Simulation summary

Li-Ca-Pb compound LiCaPb2 in F-43m, No. 216 by DFT (PBE) => volume 29.4 A^3/atom
barium palladium phosphide (BaPd2P2) in P4/mmm, No. 123 by DFT (PBEsol) => volume 20.1 A^3/atom
WTiSe3Te, sheet, -1.5% biaxial strain in its plane by PET-OMat-S (machine-learned potential) => strain energy 4.729 meV/atom, mean in-plane stress (σxx + σyy)/2 (negative in compression) -1.490 N/m
GeSi3O8 in Pmmm, No. 47, -1.5% uniaxial strain along [001], other dimensions held by DFT (PBEsol) => mean nearest-neighbour distance 1.783 angstrom, d_min(Ge–first shell) 1.840 angstrom, longest Ge bond length in the first coordination shell 1.860 angstrom
Cd5Hg3Te8 in Cm by PBE+D3 => calculated bandgap energy 0.22 eV
SrMg2PAs in P4mm, No. 99 by r2SCAN meta-GGA => electron band mass 0.37 m₀
BN, two-dimensional structure, +1.6% biaxial strain in its plane by r2SCAN meta-GGA (remark: without LO-TO splitting) => highest phonon wavenumber at q = 0 (without LO–TO splitting) 1275 cm⁻¹
MgHf2O5 in Cmcm by DFT (PBEsol) (remark: doubtful: it includes the strain energy of another functional's geometry) => heat of formation -3.42 eV per atom
Ti3Nb3Al2C4 in P3m1, +1.5% biaxial strain in the (0001) plane by DFT (PBEsol) => volume 13.0 A^3/atom
Heusler Co2MnSi in Fm-3m, No. 225 by WC (remark: doubtful) => density of states within about 0.2 eV of the Fermi energy 0.289 states/eV per atom, DOS spin polarization near EF 97.33 %
GaBN2 in Aem2, No. 39 by DFT-LDA (remark: doubtful: it includes the strain energy of another functional's geometry) => heat of formation -1.02 eV per atom
InAlPSb in R3m, No. 160 by DFT (PBEsol) => crystal density 4.495 g/cm³, mean nearest-neighbour distance 2.486 angstrom, length of lattice vector a 4.262 angstrom, c-axis length 20.75 angstrom, average P-site bond length (4 nearest neighbors) 2.532 angstrom